Calculated properties

* Ti2W3C2N3 (P3m1), O substituting for C (next to 6 W), 1 in 8: HSE06 (remark: doubtful: it includes the strain energy of another functional's geometry) energy of substitution 1.46 eV
* In3Ga2As4Sb (R3m), Ge substituting for Ga (site 2 of 2), 1 in 8: PBEsol energy of substitution 1.05 eV
* TaPd2 (Immm), Mg substitutional on Pd, 1/18 substitution: r2SCAN energy of substitution 0.89 eV
* bridgmanite (magnesium metasilicate) (Pnma), S substitutional on O (4-fold site), 1/24 substitution: MACE-MPA-0 (machine-learned potential) energy of substitution 6.23 eV
* Ga4Al2PAs5 (R3), N substitutional on P, 1/4 substitution: r2SCAN energy of substitution 1.31 eV
* Mg2B (P-3m1), Al substituting for B, 1 in 18: r²SCAN+SOC (remark: doubtful: it includes the strain energy of another functional's geometry) energy of substitution 2.69 eV
* In2HfSe3 (P21/m), Zn substituting for In (6-fold site), 1 in 8: PET-MAD-S 1.6 (machine-learned potential) (remark: doubtful: it includes the strain energy of another functional's geometry) energy of substitution 1.09 eV
* Ba2NiBiO6 (Fm-3m), Ge substitutional on Ni, 1/4 substitution: r2SCAN (remark: doubtful) energy of substitution -2.84 eV
* WAl5 (P6322), Ta substitutional on W, 1/6 substitution: LDA (remark: doubtful: it includes the strain energy of another functional's geometry) energy of substitution -0.20 eV
* MgCd5Se6 (R3), As substitutional on Se (site 2 of 4), 1/12 substitution: PBEsol+D3(BJ) (remark: doubtful: it includes the strain energy of another functional's geometry) energy of substitution 2.11 eV
* ZrCu2Ga (Fm-3m), Hg substituting for Ga, 1 in 8: LDA (remark: doubtful: it includes the strain energy of another functional's geometry) energy of substitution 0.33 eV
* Ba2Zn3In2 (C2/m), Ga substitutional on Zn (4-fold site), 1/12 substitution: PBEsol energy of substitution -0.45 eV
* chalcopyrite AgAlS2 (I-42d), Sn substituting for Ag, 1 in 8: r2SCAN energy of substitution 2.45 eV
* LuPdAl (P31m), Au substitutional on Pd (6-fold site), 1/9 substitution: BLYP (remark: doubtful: it includes the strain energy of another functional's geometry) energy of substitution 0.45 eV
* Ni3Sn-type Ti3In, Ta substitutional on In, 1/6 substitution: vdW-DF (remark: doubtful: it includes the strain energy of another functional's geometry) energy of substitution 0.56 eV
* Be4SeTe3 (P-4m2), S substitutional on Te (site 1 of 2), 1/24 substitution: PBEsol energy of substitution -1.15 eV
* RbScTe2 (R-3m), Bi substituting for Te, 1 in 14: PBEsol (remark: doubtful: the k-mesh, or the interpolation on it, may be too coarse) energy of substitution 2.07 eV
* Ca2PtNiN (P4/mmm), Pb substitutional on Pt, 1/6 substitution: PBEsol energy of substitution 0.90 eV
* CaPtAl4 (P21/m), Zn substituting for Al (4-fold site), 1 in 16: BLYP (remark: doubtful: it includes the strain energy of another functional's geometry) energy of substitution 0.62 eV
* Ag3NO3Se (R3c), Ge substitutional on O, 1/12 substitution: optB88-vdW (remark: doubtful: it includes the strain energy of another functional's geometry) energy of substitution 0.88 eV
* Mo3VS4Te4 (Pm), As substituting for Te (site 3 of 4), 1 in 8: HSE06+D3(BJ) (remark: doubtful: the cell isn't fully relaxed) energy of substitution 0.56 eV
* wolframite-type ScTaO4 (P2/c), Nb substituting for Ta, 1 in 4: HSE06 (remark: doubtful: it includes the strain energy of another functional's geometry) energy of substitution 0.55 eV
* YSi2 (P6/mmm), Sn substituting for Si, 1 in 16: WC (remark: doubtful: it includes the strain energy of another functional's geometry) energy of substitution 0.92 eV
* A15 Nb3Si (Pm-3n), vanadium substitutional on Nb, 1/24 substitution: r2SCAN energy of substitution 0.13 eV
* SrCaS2O8 (P-3m1), Cl substituting for O (1-fold site), 1 in 24: HSE06 energy of substitution 3.28 eV
* Hf5Ru3 (P4/mmm), Pd substitutional on Ru (site 1 of 2), 1/12 substitution: PET-OMAD-S (machine-learned potential) energy of substitution -0.10 eV
* Zr6ZnN (P-1), Nb substitutional on Zr (13-fold site), 1/18 substitution: r2SCAN energy of substitution 0.55 eV
* Zn2SiO4 (I-42d), C substituting for Si, 1 in 8: r2SCAN energy of substitution 6.09 eV
* tin disulfide (I41/amd), Si substitutional on Sn, 1/8 substitution: PBEsol energy of substitution -0.33 eV
* AuGaSe2 (P42/m), I substituting for Se, 1 in 16: SevenNet-0 (machine-learned potential) energy of substitution 0.35 eV
* Ca3GeS4 (Pmm2), P substituting for S (next to 2 Ca and 4 Ge), 1 in 16: LDA (remark: doubtful: it includes the strain energy of another functional's geometry) energy of substitution 1.92 eV
* NaRuBi2O6 (R3), Se substitutional on O (3-fold site), 1/18 substitution: r2SCAN energy of substitution 2.72 eV